Simulation summary

formula, method, interatomic distance from tin to the carbon atom of the leaving ligand in the reactant [Å], total WMBO to the leaving ligand, k_rel (relaxed force constant) of the bond undergoing dissociation [N/m], total Bader charge of the departing ligand in the reactant complex [e], electronic dissociation energy to unrelaxed fragments [kJ/mol]
the gas-phase reaction SnMe2(NH2)2 → SnMe(NH2)2 + Me, PBE0-D3(BJ), 2.132, 0.88, 224, -0.37, 340
gas-phase reaction SnCpMe3 → SnCpMe2 + Me, PBE0-D3(BJ), 2.148, 0.87, 210, -0.39, 326
gas-phase reaction SnMe3(NH2) → SnMe2(NH2) + Me, PBE0-D3(BJ), 2.152, 0.83, 207, -0.40, 319
the gas-phase reaction SnH3(nPr) → SnH3 + nPr, PBE0-D3(BJ), 2.149, 0.91, 210, -0.34, 309
gas-phase reaction SnH2Me2 → SnH2Me + Me, PBE0-D3(BJ), 2.144, 0.91, 216, -0.37, 330
gas-phase reaction SnMe3F → SnMe2F + Me, PBE0-D3(BJ), 2.133, 0.87, 220, -0.36, 331
gas-phase reaction SnMe3Br → SnMe2Br + Me, PBE0-D3(BJ), 2.136, 0.88, 218, -0.35, 325
gas-phase reaction SnPh4 → SnPh3 + Ph, PBE0-D3(BJ), 2.135, 0.85, 225, -0.41, 348